Computed values

r²SCAN run on Eu(SO₄)F [Pnma, orthorhombic] finished: site moments (Eu) = 5.90 μB
r2SCAN+U run on LiScVCl₆ [P3̄1c, trigonal] finished: site moments (V) = 2.48 μB
r²SCAN run on Zr₂CuAl₃ [R3̄m, rhombohedral] finished: site moments (Zr) = 0.46 μB, site moments (Cu) = 0.03 μB
r2SCAN+rVV10 run on InPuBr₄ [C2/c, monoclinic] finished: site moments (Pu) = 4.79 μB
r2SCAN+U run on K₂NaCeCl₆ [P2₁/c, monoclinic] finished: site moments (Ce) = 0.99 μB
r²SCAN run on LaFe₉Al₄ [I4/mcm, tetragonal] finished: site moments (La) = -0.33 μB, site moments (Al) = -0.14 μB
r2SCAN+U run on NiMoO(PO₄)₂ [Pnma, orthorhombic] finished: site moments (Ni) = 1.70 μB, site moments (Mo) = 0.04 μB
r2SCAN+U+rVV10 run on TlTiSn2Cl8 [P-1] finished: site moments (Ti) = 0.82 μB